Calculated properties

We ran PBEsol on CuInSe₃Sr (No. 11) and found that its computed electronic band gap is 0.16 eV.
We ran HISS on As₂Na₂Th(101̄1) (No. 164) (17.2 Å slab) and found that its computed electronic band gap is 0.71 eV.
We ran r2SCAN+D3(BJ)-ATM on HfN₆Y₅(0 1 0) (No. 12) (15.2 Å slab) and found that its γ_surf is 2.42 J/m^2.
When the (100) surface of SrScSb (P4/nmm) (9.0 Å film) is calculated with r²SCAN, the vacuum work function is 3.26 eV.
When neutral copper on the gallium site (8-fold site) in CuGa₃Ir₄ (No. 139) (32-atom host supercell, chemical potentials taken from the elemental phases) is calculated with r²SCAN, the E_f is 1.70 eV.
When a neutral native barium interstitial in Ba₂Mg₄SbSn₃ (No. 115) (supercell of 30 atoms) is calculated with PBEsol, the DOS within ~0.4 eV of EF is 0.242 states/eV per atom.
When F₄HgNa₂(0 0 1) (No. 12) (5.1 Å slab) is calculated with vdW-DF3-opt2, the E_vac − E_CBM is 4.10 eV.
When a substitutional oxygen impurity at the carbon site (site 3 of 8) in 24R-CSi (No. 160) (3.12% O doping) is calculated with PBEsol, the computed HOMO-LUMO gap is 0.000 eV.
We ran SevenNet-l3i5 (machine-learned potential) on VNi5 (C2/m) and found that its Voigt–Reuss–Hill shear modulus is 74.05 GPa, its Young's modulus (Voigt–Reuss–Hill average) is 199.9 GPa, its Voigt-Reuss-Hill Poisson ratio ν_VRH is 0.349, its longitudinal acoustic velocity (polycrystalline average) is 6.057 km/s, its polycrystalline transverse sound velocity is 2.914 km/s and its θD from elastic constants is 439.5 K.
We ran SevenNet-l3i5 (machine-learned potential) on a neutral zinc vacancy in La₂Pd₅Zn₂ (No. 123) (36-atom host supercell, chemical potentials taken from the elemental phases) and found that its E_f is 1.06 eV.
We ran GAM on Se substituting for As (site 2 of 2) in InGa2P2As (P3m1) (1 in 6) (remark: doubtful) and found that its energy of substitution is 0.29 eV.
When Ga4Al2PBi3Sb2 (P1) is calculated with PET-OMat-S (machine-learned potential), the atomic volume is 30.0 Å^3/atom.
When a neutral rubidium vacancy in Mg₂NaP₂Rb (No. 99) (24-atom host supercell, chemical potentials taken from the elemental phases) is calculated with HSE06 (remark: doubtful: it includes the strain energy of another functional's geometry), the E_f is 2.48 eV.
When HfZrPd2Cu2Al2 (P-4m2) is calculated with r²SCAN, the a-axis length is 4.448 Å and the unit cell dimension c is 6.335 Å.
We ran HSE06 on a substitutional tin impurity at the aluminum site (site 2 of 4) in Al₄As₅In₂Sb (No. 156) (1 of 16 replaced) and found that its computed HOMO-LUMO gap is 0.000 eV.
We ran N12 on As₂CsPZn₄ (No. 123) and found that its atomic volume is 21.8 Å^3/atom.
We ran HISS on a (112̄0)-oriented film of O₇PV₃ (thickness ≈ 8 Å, indices referred to the ordered cell, Ti substituted for the outermost V) and found that its IP is 7.66 eV.
When a neutral C interstitial in Au5Ag (P4/mmm) (24-atom cell) is calculated with vdW-DF-cx, the DOS within ~0.4 eV of EF is 0.311 states/eV per atom.
We ran HSE06 on AuPd₆Zn₂ (No. 69) and found that its computed electronic band gap is 0.00 eV.
When F₃Ge₃O₄P (No. 1) is calculated with HSE06, the a-axis length is 4.688 Å, the unit-cell edge length b is 6.953 Å and the unit cell dimension c is 7.335 Å.
When Cl₂O₂Os (No. 139) is calculated with HISS, the highest spin moment of any atom is 0.528 μB.
We ran HSE06 on GeNi₂SbZr₂(1 1 0) (No. 122) (8.4 Å slab) (remark: doubtful: it includes the strain energy of another functional's geometry) and found that its γ_surf is 1.72 J/m^2.
When NNbO₃Zr(1 0 0) (No. 4) (10.0 Å slab) is calculated with LDA (VWN) (remark: doubtful: it includes the strain energy of another functional's geometry), the γ_surf is 1.49 J/m^2.
We ran PBEsol on a substitutional bismuth impurity at the ruthenium site in Ba₃CaO₉Ru₂ (No. 194) (1 of 4 replaced) (remark: not the ground state) and found that its total spin magnetic moment of the cell is 7 μB and its highest spin moment of any atom is 1.500 μB.
We ran LDA on NSc₂Y(112̄0) (No. 166) (6.5 Å slab) and found that its DOS within ~0.2 eV of EF is 1.267 states/eV per atom.
We ran r²SCAN on a neutral interstitial fluorine atom in CuGaO₄Si (No. 24) (28-atom host supercell, chemical potentials taken from the elemental phases) and found that its E_f is -2.56 eV.
When a substitutional gadolinium impurity at the yttrium site in tetragonal C₂Y (No. 139) (1 of 8 replaced) is calculated with HSE06, the DOS within ~0.4 eV of EF is 0.221 states/eV per atom, the DOS spin polarization near EF is -0.07 %, the total spin magnetic moment of the cell is 7.065 μB and the highest spin moment of any atom is 7.007 μB.
When an ultrathin sheet of Br₆CdMn₂ is calculated with HSE06, the E_vac − E_CBM is 3.27 eV.
When a substitutional hafnium impurity at the zirconium site in MnPZr (No. 62) (25% Hf doping) is calculated with optB86b-vdW, the DOS within ~0.4 eV of EF is 0.559 states/eV per atom, the DOS spin polarization near EF is -22.08 %, the total spin magnetic moment of the cell is 7.374 μB and the highest spin moment of any atom is 1.886 μB.
When AsLa₅P₄(0 1 0) (No. 71) (12.0 Å slab) is calculated with r²SCAN, the E_vac − E_CBM is 3.68 eV.
We ran PBEsol on CuCo3Al2 (P4/mmm) and found that its magnetic moment per atom is 0.15 μB/atom.
We ran r2SCAN+rVV10 on a substitutional cadmium impurity at the lithium site in LiMnO₂ (No. 70) (1 of 8 replaced) and found that its total spin magnetic moment of the cell is 1 μB and its highest spin moment of any atom is 4.242 μB.